Simulation summary

* Mg3BiN in Pm-3m, temperature: 300: r2SCAN+rVV10 lattice thermal conductivity in its best direction at 300 K by the Boltzmann equation in r2SCAN 6.98 W/(m K), mean lattice thermal conductivity with one isotope of each element at 300 K by the Boltzmann equation in r2SCAN 7.13 W/(m K), share of the heat-carrying phonons' scattering that is by four-phonon collisions at 300 K by the Boltzmann equation in r2SCAN 6.2 %, free path beyond which half of the heat is carried at 300 K by the Boltzmann equation in r2SCAN 32.1 nm, lattice thermal conductivity along a at 300 K by the Boltzmann equation in r2SCAN 6.98 W/(m K), lattice thermal conductivity along b at 300 K by the Boltzmann equation in r2SCAN 6.98 W/(m K)
* wurtzite-derived orthorhombic zinc tin nitride in Pna2_1, temperature: 300: r²SCAN lattice thermal conductivity in its best direction at 300 K by the Boltzmann equation in r2SCAN 47.21 W/(m K), mean lattice thermal conductivity with one isotope of each element at 300 K by the Boltzmann equation in r2SCAN 53.34 W/(m K), share of the heat-carrying phonons' scattering that is by four-phonon collisions at 300 K by the Boltzmann equation in r2SCAN 5.6 %, free path beyond which half of the heat is carried at 300 K by the Boltzmann equation in r2SCAN 283.5 nm, lattice thermal conductivity along a at 300 K by the Boltzmann equation in r2SCAN 45.27 W/(m K), lattice thermal conductivity along b at 300 K by the Boltzmann equation in r2SCAN 44.41 W/(m K)
* Ba2AuP in Fm-3m, temperature: 300: r2SCAN+rVV10 lattice thermal conductivity in its best direction at 300 K by the Boltzmann equation in r2SCAN 1.27 W/(m K), mean lattice thermal conductivity with one isotope of each element at 300 K by the Boltzmann equation in r2SCAN 1.27 W/(m K), share of the heat-carrying phonons' scattering that is by four-phonon collisions at 300 K by the Boltzmann equation in r2SCAN 14.7 %, free path beyond which half of the heat is carried at 300 K by the Boltzmann equation in r2SCAN 5.3 nm, lattice thermal conductivity along a at 300 K by the Boltzmann equation in r2SCAN 1.27 W/(m K), lattice thermal conductivity along b at 300 K by the Boltzmann equation in r2SCAN 1.27 W/(m K)
* Ag2In2Te3S in C2: r2SCAN+rVV10 lattice thermal conductivity in its best direction at 300 K by the Boltzmann equation in r2SCAN 0.93 W/(m K)
* La2Hf2O5S2 in I4/mmm: r²SCAN lattice thermal conductivity in its best direction at 300 K by the Boltzmann equation in r2SCAN 11.90 W/(m K)
* Cu2GaBSe4 in I-4, temperature: 300: r²SCAN lattice thermal conductivity in its best direction at 300 K by the Boltzmann equation in r2SCAN 5.94 W/(m K), mean lattice thermal conductivity with one isotope of each element at 300 K by the Boltzmann equation in r2SCAN 5.58 W/(m K), share of the heat-carrying phonons' scattering that is by four-phonon collisions at 300 K by the Boltzmann equation in r2SCAN 8.5 %, free path beyond which half of the heat is carried at 300 K by the Boltzmann equation in r2SCAN 120.5 nm, lattice thermal conductivity along a at 300 K by the Boltzmann equation in r2SCAN 5.25 W/(m K), lattice thermal conductivity along b at 300 K by the Boltzmann equation in r2SCAN 5.25 W/(m K)
* Ag2CuTaTe4 in P-42m, temperature: 300: r²SCAN lattice thermal conductivity in its best direction at 300 K by the Boltzmann equation in r2SCAN 3.22 W/(m K), mean lattice thermal conductivity with one isotope of each element at 300 K by the Boltzmann equation in r2SCAN 2.68 W/(m K), share of the heat-carrying phonons' scattering that is by four-phonon collisions in r2SCAN at 300 K 16 %, free path beyond which half of the heat is carried at 300 K by the Boltzmann equation in r2SCAN 118.1 nm, lattice thermal conductivity along a at 300 K by the Boltzmann equation in r2SCAN 2.39 W/(m K), lattice thermal conductivity along b at 300 K by the Boltzmann equation in r2SCAN 2.39 W/(m K)
* ThZr6Ni7In3PbBi3 in R3, temperature: 300: r2SCAN+rVV10 lattice thermal conductivity in its best direction at 300 K by the Boltzmann equation in r2SCAN 5.72 W/(m K), mean lattice thermal conductivity with one isotope of each element at 300 K by the Boltzmann equation in r2SCAN 5.66 W/(m K), share of the heat-carrying phonons' scattering that is by four-phonon collisions at 300 K by the Boltzmann equation in r2SCAN 2.2 %, free path beyond which half of the heat is carried at 300 K by the Boltzmann equation in r2SCAN 91.7 nm, lattice thermal conductivity along a at 300 K by the Boltzmann equation in r2SCAN 5.57 W/(m K), lattice thermal conductivity along b at 300 K by the Boltzmann equation in r2SCAN 5.57 W/(m K)
* MgZn3O4 in P6_3mc, temperature: 300: r²SCAN lattice thermal conductivity in its best direction at 300 K by the Boltzmann equation in r2SCAN 32.41 W/(m K), mean lattice thermal conductivity with one isotope of each element at 300 K by the Boltzmann equation in r2SCAN 31.56 W/(m K), share of the heat-carrying phonons' scattering that is by four-phonon collisions at 300 K by the Boltzmann equation in r2SCAN 8.4 %, free path beyond which half of the heat is carried at 300 K by the Boltzmann equation in r2SCAN 171.5 nm, lattice thermal conductivity along a at 300 K by the Boltzmann equation in r2SCAN 27.98 W/(m K), lattice thermal conductivity along b at 300 K by the Boltzmann equation in r2SCAN 27.98 W/(m K)
* BiMgO3 in R3: r²SCAN lattice thermal conductivity in its best direction at 300 K by the Boltzmann equation in r2SCAN 3.61 W/(m K)
* CuCdPt2O6 in Cmmm, temperature: 300: r2SCAN+rVV10 (remark: without scattering by spins) lattice thermal conductivity in its best direction at 300 K by the Boltzmann equation in r2SCAN 51.98 W/(m K), mean lattice thermal conductivity with one isotope of each element at 300 K by the Boltzmann equation in r2SCAN 35.86 W/(m K), lattice thermal conductivity along a at 300 K by the Boltzmann equation in r2SCAN 29.19 W/(m K), lattice thermal conductivity along b at 300 K by the Boltzmann equation in r2SCAN 23.39 W/(m K), lattice thermal conductivity along c at 300 K by the Boltzmann equation in r2SCAN 51.98 W/(m K)
* ZnInGaSnP4 in I-4, temperature: 300: r2SCAN+rVV10 lattice thermal conductivity in its best direction at 300 K by the Boltzmann equation in r2SCAN 40.59 W/(m K), mean lattice thermal conductivity with one isotope of each element at 300 K by the Boltzmann equation in r2SCAN 42.82 W/(m K), share of the heat-carrying phonons' scattering that is by four-phonon collisions at 300 K by the Boltzmann equation in r2SCAN 15.8 %, free path beyond which half of the heat is carried at 300 K by the Boltzmann equation in r2SCAN 454.4 nm, lattice thermal conductivity along a at 300 K by the Boltzmann equation in r2SCAN 40.59 W/(m K), lattice thermal conductivity along b at 300 K by the Boltzmann equation in r2SCAN 40.59 W/(m K)
* Cs2NaSn3Sb3 in P3m1, temperature: 300: r2SCAN+rVV10 lattice thermal conductivity in its best direction at 300 K by the Boltzmann equation in r2SCAN 1.29 W/(m K), mean lattice thermal conductivity with one isotope of each element at 300 K by the Boltzmann equation in r2SCAN 1.08 W/(m K), share of the heat-carrying phonons' scattering that is by four-phonon collisions at 300 K by the Boltzmann equation in r2SCAN 14.5 %, free path beyond which half of the heat is carried at 300 K by the Boltzmann equation in r2SCAN 11.6 nm, lattice thermal conductivity along a at 300 K by the Boltzmann equation in r2SCAN 1.29 W/(m K), lattice thermal conductivity along b at 300 K by the Boltzmann equation in r2SCAN 1.29 W/(m K)
* Cd4Se3S in P6_3mc: r²SCAN lattice thermal conductivity in its best direction at 300 K by the Boltzmann equation in r2SCAN 7.41 W/(m K)
* BeAl2SiN4 in I-42m, temperature: 300, grain: 20: r²SCAN lattice thermal conductivity in its best direction at 300 K by the Boltzmann equation in r2SCAN 118.95 W/(m K), mean lattice thermal conductivity with one isotope of each element at 300 K by the Boltzmann equation in r2SCAN 108.50 W/(m K), share of the heat-carrying phonons' scattering that is by four-phonon collisions at 300 K by the Boltzmann equation in r2SCAN 2.0 %, free path beyond which half of the heat is carried at 300 K by the Boltzmann equation in r2SCAN 125.4 nm, lattice thermal conductivity along a at 300 K by the Boltzmann equation in r2SCAN 101.61 W/(m K), lattice thermal conductivity along b at 300 K by the Boltzmann equation in r2SCAN 101.61 W/(m K)
* SrMn4Be10As10 in C2/m, temperature: 300: r²SCAN (remark: without scattering by spins) lattice thermal conductivity in its best direction at 300 K by the Boltzmann equation in r2SCAN 2.17 W/(m K), mean lattice thermal conductivity with one isotope of each element at 300 K by the Boltzmann equation in r2SCAN 1.93 W/(m K), lattice thermal conductivity along a at 300 K by the Boltzmann equation in r2SCAN 2.16 W/(m K), lattice thermal conductivity along b at 300 K by the Boltzmann equation in r2SCAN 1.98 W/(m K), lattice thermal conductivity along c at 300 K by the Boltzmann equation in r2SCAN 1.64 W/(m K)